DFT results

Calculations on Nb₂W₆Mo₃ (space group C2/m, No. 12) with r2SCAN yield a mean atoms-in-molecules (AIM) basin volume for Nb of 14.6 Å^3, a mean atoms-in-molecules (AIM) basin volume for W of 16.9 Å^3 and a mean atoms-in-molecules (AIM) basin volume for Mo of 15.7 Å^3.